DFT results

Compound	Space group	System	Functional	Electronic DOS in a window of about ±0.2 eV centered on the Fermi energy [states/eV per atom]
CoNiAs2(11-20) slab	P-3m1	d_slab = 3.6 Å	optB86b-vdW	0.490
aluminum(311) slab	Fm-3m	d_slab = 8.5 Å	r2SCAN+D3(BJ)	0.428